First-principles data

With r²SCAN+rVV10, we obtain for BaCa2Se3 [P-3m1] (at 300 kelvin) a lattice thermal conductivity (kL) of 5.0 W/mK, a monoisotopic lattice thermal conductivity of 5.3 W/mK, a lattice thermal conductivity at a crystallite size of 100 nm of 3.6 W/mK, a phononic thermal diffusivity of 3.6 mm²/s, a volumetric heat capacity at constant volume of 1.38 MJ/(m³ K) and an anharmonic phonon linewidth as a percentage of phonon frequency (weighted by heat capacity) of 1.1.
With r2SCAN meta-GGA, we obtain for AlInO3 [P63/mmc] a valence band edge slope dE_v/dT at 300 K with fixed lattice parameters of 0.34 meV/K, a VBM ZPR (fixed lattice) of 303 meV and a fixed-lattice ΔE_VBM(300 K) of 347 meV.